Simulation summary

r2SCAN molecular dynamics run on GaP (F-43m), P primary knock-on atom (PKA), struck atom bonded to 4 Ga, 15.7 eV transferred, single event, 144 atoms per cell, 0 K, initial momentum along [1 0.08 0.09], 55° off the direction to a bonded atom, Ga lying 4.3 Å downrange at a lateral offset of 1.4 Å finished: PKA kinetic energy at t = 3.43 fs = 14.99 eV, PKA kinetic energy at t = 5.78 fs = 13.83 eV, PKA kinetic energy at t = 8.23 fs = 12.35 eV, PKA kinetic energy at t = 12.21 fs = 10.13 eV, PKA kinetic energy at t = 18.13 fs = 8.18 eV, PKA kinetic energy at t = 26.27 fs = 7.02 eV
r2SCAN run on 3C-SiC (F-43m), Be on Si's site, net spin 2 μB at charge 0 and 1 μB at charge -1 (remark: the spin is unsure; the carrier changes its orbital on the way; from an extrapolated curve; such barriers missed their lab check, and real ones can be far lower) finished: activation barrier for capture of an electron at charge 0, Marcus model = 1.45 eV, Eb,p (classical, CC diagram, q = -1 before capture) = 0.00 eV, Marcus barrier for hole capture in charge state -1 = 0.00 eV